DFT results

crystal & system & theory & remark & nuclear quadrupole interaction constant C_Q(¹¹⁵In) [MHz] \\
\hline
glassy InGaZnO$_4$ & In atom (bonded to 6 O; 3.68 Å from the defect) at interstitial H (charge -1; as a hydroxyl; nearest metals Zn at 2.4 Å, Zn at 2.5 Å, Ga at 2.5 Å, Ga at 2.5 Å and In at 2.8 Å) & LAK on r²SCAN geometries & such values missed their lab check, which had only other elements; a learned potential made the glass; metals trap two of the electrons, and in HSE06 such forms are almost never as stable as charge +1 & -84 \\